With r2SCAN, we obtain for a Ga atom (bonded to 4 O; 3.68 Å from the defect) at interstitial H (charge +1; as a hydroxyl; nearest metals In at 2.5 Å, In at 2.7 Å, In at 2.8 Å, Zn at 2.9 Å and Zn at 3.1 Å) in amorphous oxide with a metal composition of In:Ga:Zn = 2:1:3 (remark: not checked against measurements; a learned potential made the glass; without the cell's charged background, about 0.2 eV higher per unit of positive charge; with the core hole its sign may differ) an initial-state Ga 1s core-level shift (CLS) from the mean Ga binding energy in the defect-free film of 0.04 eV and an initial-state gallium 1s core-electron binding energy minus that of the same atom without the defect of 0.01 eV.

Calculations on a Ga atom (with a share of the trapped electrons; neighbours O at 1.88, 1.89 and 1.97 Å; nearest metal Zn at 2.33 Å; 3.94 Å from the defect) at interstitial H (charge -1; as a hydroxyl; nearest metals Zn at 2.4 Å, Ga at 2.5 Å, Zn at 2.6 Å, Ga at 2.6 Å and In at 3.1 Å) in amorphous oxide with a metal composition of In:Ga:Zn = 1:4:1 with r2SCAN (remark: not checked against measurements; a learned potential made the glass; metals trap two of the electrons, and in HSE06 such forms are almost never as stable as charge +1; includes a lasting rearrangement of the glass; without the cell's charged background, about 0.2 eV higher per unit of positive charge; with the core hole its sign may differ) yield an initial-state Ga 1s core-level shift (CLS) from the mean Ga binding energy in the defect-free film of -0.33 eV and an initial-state gallium 1s core-electron binding energy minus that of the same atom without the defect of -0.32 eV.

With r2SCAN, we obtain for a Ga atom (with a share of the trapped electrons; neighbours O at 1.90, 1.92 and 1.94 Å; nearest metal Zn at 2.35 Å; 1.39 Å from the defect) at an O vacancy with one H 4.1 Å away (charge -1; as H on metal; the missing O was bonded to 2 Ga and 1 Zn; the metals nearest to the vacant site are Zn at 1.3 Å, Ga at 1.4 Å, Ga at 2.5 Å, Ga at 3.3 Å and Ga at 3.7 Å) in non-crystalline Ga-Zn oxide of metal composition Ga:Zn = 2:1 (remark: not checked against measurements; a learned potential made the glass; metals trap two of the electrons; includes a lasting rearrangement of the glass; without the cell's charged background, about 0.2 eV higher per unit of positive charge; with the core hole its sign may differ) an initial-state Ga 1s core-level shift (CLS) from the mean Ga binding energy in the defect-free film of -0.62 eV and an initial-state gallium 1s core-electron binding energy minus that of the same atom without the defect of -0.58 eV.

Calculations on a Ga atom (neighbours O at 1.87, 1.89, 1.95 and 1.98 Å; H at 1.93 Å; nearest metal In at 3.03 Å; 1.93 Å from the defect) at an O vacancy with one H 2.6 Å away (charge -1; as H on metal; the missing O was bonded to 3 In and 1 Ga; the metals nearest to the vacant site are In at 1.7 Å, Ga at 2.2 Å, In at 2.2 Å, Ga at 2.5 Å and Ga at 3.5 Å) in amorphous In-Ga oxide (In:Ga = 2:1) with r2SCAN (remark: not checked against measurements; a learned potential made the glass; metals trap two of the electrons, and in HSE06 such forms are almost never as stable as charge +1; without the cell's charged background, about 0.2 eV higher per unit of positive charge; with the core hole its sign may differ) yield an initial-state Ga 1s core-level shift (CLS) from the mean Ga binding energy in the defect-free film of 0.49 eV and an initial-state gallium 1s core-electron binding energy minus that of the same atom without the defect of 0.56 eV.

With r2SCAN, we obtain for a Ga atom (bonded to 4 O; 2.70 Å from the defect) at interstitial H (charge +1; as a hydroxyl; nearest metals Ga at 2.5 Å, Ga at 2.7 Å, Ga at 2.7 Å, In at 2.7 Å and Ga at 3.3 Å) in amorphous In-Ga oxide (In:Ga = 1:2) (remark: not checked against measurements; a learned potential made the glass; without the cell's charged background, about 0.2 eV higher per unit of positive charge; with the core hole its sign may differ) an initial-state Ga 1s core-level shift (CLS) from the mean Ga binding energy in the defect-free film of 0.11 eV and an initial-state gallium 1s core-electron binding energy minus that of the same atom without the defect of 0.05 eV.

With r2SCAN, we obtain for a Ga atom (bonded to 4 O; 2.64 Å from the defect) at interstitial H (charge -1; as H on metal; nearest metals Ga at 1.8 Å, In at 1.9 Å, Ga at 2.6 Å, In at 2.8 Å and Zn at 3.5 Å) in amorphous phase of InGaZnO<sub>4</sub> (3 K/ps quench) (remark: not checked against measurements; a learned potential made the glass; usually not the lowest form at this charge; includes a lasting rearrangement of the glass; without the cell's charged background, about 0.2 eV higher per unit of positive charge; with the core hole its sign may differ) an initial-state Ga 1s core-level shift (CLS) from the mean Ga binding energy in the defect-free film of 0.17 eV and an initial-state gallium 1s core-electron binding energy minus that of the same atom without the defect of -0.05 eV.

Calculations on a Ga atom (bonded to 4 O; 3.33 Å from the defect) at an O vacancy holding one H (charge -1; as H on metal; the missing O was bonded to 3 Ga; nearest metals Ga at 1.6 Å, Ga at 1.9 Å, Ga at 2.1 Å, Ga at 3.2 Å and Ga at 3.4 Å) in amorphous Ga2O3 with r2SCAN (remark: not checked against measurements; a learned potential made the glass; metals trap two of the electrons; without the cell's charged background, about 0.2 eV higher per unit of positive charge; with the core hole its sign may differ) yield an initial-state Ga 1s core-level shift (CLS) from the mean Ga binding energy in the defect-free film of -0.05 eV and an initial-state gallium 1s core-electron binding energy minus that of the same atom without the defect of 0.09 eV.

With r2SCAN, we obtain for a Ga atom (bonded to 5 O; 3.66 Å from the defect) at interstitial H (charge -1; as H on metal; nearest metals Ga at 1.5 Å, Ga at 2.4 Å, Ga at 2.8 Å, Ga at 3.1 Å and Ga at 3.3 Å) in amorphous oxide with a metal composition of In:Ga:Zn = 2:3:1 (remark: not checked against measurements; a learned potential made the glass; usually not the lowest form at this charge; includes a lasting rearrangement of the glass; without the cell's charged background, about 0.2 eV higher per unit of positive charge; with the core hole its sign may differ) an initial-state Ga 1s core-level shift (CLS) from the mean Ga binding energy in the defect-free film of 0.18 eV and an initial-state gallium 1s core-electron binding energy minus that of the same atom without the defect of 0.24 eV.

Calculations on a Ga atom (bonded to 4 O; 2.57 Å from the defect) at interstitial H (charge -1; as a hydroxyl; nearest metals Ga at 2.6 Å, In at 2.7 Å, Ga at 2.8 Å, Ga at 2.9 Å and Ga at 3.2 Å) in non-crystalline In-Ga oxide of metal composition In:Ga = 1:5 with r2SCAN (remark: not checked against measurements; a learned potential made the glass; metals trap two of the electrons, and in HSE06 such forms are almost never as stable as charge +1; includes a lasting rearrangement of the glass; without the cell's charged background, about 0.2 eV higher per unit of positive charge; with the core hole its sign may differ) yield an initial-state Ga 1s core-level shift (CLS) from the mean Ga binding energy in the defect-free film of 0.37 eV and an initial-state gallium 1s core-electron binding energy minus that of the same atom without the defect of 0.07 eV.

Calculations on a Ga atom (bonded to 5 O; to 4 O without the defect; 2.44 Å from the defect) at interstitial H (charge +1; as a hydroxyl; nearest metals Ga at 2.4 Å, Zn at 2.7 Å, Ga at 2.8 Å, Zn at 2.8 Å and Ga at 3.4 Å) in non-crystalline Ga-Zn oxide of metal composition Ga:Zn = 1:1 with r2SCAN (remark: not checked against measurements; a learned potential made the glass; without the cell's charged background, about 0.2 eV higher per unit of positive charge; with the core hole its sign may differ) yield an initial-state Ga 1s core-level shift (CLS) from the mean Ga binding energy in the defect-free film of 0.15 eV and an initial-state gallium 1s core-electron binding energy minus that of the same atom without the defect of 0.34 eV.

Calculations on a Ga atom (bonded to 4 O; 2.64 Å from the defect) at interstitial H (charge -1; as a hydroxyl; nearest metals Ga at 2.4 Å, Ga at 2.6 Å, Zn at 2.7 Å, Ga at 3.0 Å and Ga at 3.2 Å) in amorphous Ga-Zn oxide (Ga:Zn = 5:1) with r2SCAN (remark: not checked against measurements; a learned potential made the glass; metals trap two of the electrons; includes a lasting rearrangement of the glass; without the cell's charged background, about 0.2 eV higher per unit of positive charge; with the core hole its sign may differ) yield an initial-state Ga 1s core-level shift (CLS) from the mean Ga binding energy in the defect-free film of 0.17 eV and an initial-state gallium 1s core-electron binding energy minus that of the same atom without the defect of 0.10 eV.

With r2SCAN, we obtain for a Ga atom (bonded to 4 O; 3.00 Å from the defect) at an O vacancy (charge 0; the missing O was bonded to 1 Ga and 3 Zn; nearest metals Zn at 1.7 Å, Zn at 1.8 Å, Zn at 1.9 Å, Ga at 3.0 Å and Zn at 3.2 Å) in non-crystalline Ga-Zn oxide of metal composition Ga:Zn = 1:2 (remark: not checked against measurements; a learned potential made the glass; includes a lasting rearrangement of the glass; with the core hole its sign may differ) an initial-state Ga 1s core-level shift (CLS) from the mean Ga binding energy in the defect-free film of 0.31 eV and an initial-state gallium 1s core-electron binding energy minus that of the same atom without the defect of -0.14 eV.

With r2SCAN, we obtain for a Ga atom (bonded to 5 O; 2.40 Å from the defect) at interstitial H (charge +1; as a hydroxyl; nearest metals Ga at 2.4 Å, In at 2.6 Å, In at 2.7 Å, In at 2.9 Å and In at 3.1 Å) in non-crystalline In-Ga oxide of metal composition In:Ga = 3:1 (remark: not checked against measurements; a learned potential made the glass; without the cell's charged background, about 0.2 eV higher per unit of positive charge; with the core hole its sign may differ) an initial-state Ga 1s core-level shift (CLS) from the mean Ga binding energy in the defect-free film of 0.01 eV and an initial-state gallium 1s core-electron binding energy minus that of the same atom without the defect of 0.10 eV.

With r2SCAN, we obtain for a Ga atom (bonded to 4 O; 3.22 Å from the defect) at an O vacancy holding one H (charge -1; as H on metal; the missing O was bonded to 1 In and 2 Ga; nearest metals Ga at 1.9 Å, Ga at 1.9 Å, Zn at 3.0 Å, Ga at 3.1 Å and Ga at 3.2 Å) in amorphous oxide with a metal composition of In:Ga:Zn = 1:2:1 (remark: not checked against measurements; a learned potential made the glass; it may ionize in a larger cell; metals trap two of the electrons, and in HSE06 such forms are almost never as stable as charge +1; includes a lasting rearrangement of the glass; without the cell's charged background, about 0.2 eV higher per unit of positive charge; with the core hole its sign may differ) an initial-state Ga 1s core-level shift (CLS) from the mean Ga binding energy in the defect-free film of 0.56 eV and an initial-state gallium 1s core-electron binding energy minus that of the same atom without the defect of -0.05 eV.